DFT results

crystal; method; r_Zr–O (new bond in product 1) [angstrom]; MBO of the newly formed Zr–O bond in product 1; Hirshfeld partial charge on the Zr atom of the first product [e]; H–F internuclear separation for the new bond in the second-listed product [angstrom]; H–F Mayer bond order in the second product (new bond)
reaction of ZrF4 with H2O2 to form Zr(OOH)F3 and HF in the gas phase; ωB97X-D3(BJ); 2.01; 1.10; 0.94; 0.93; 0.97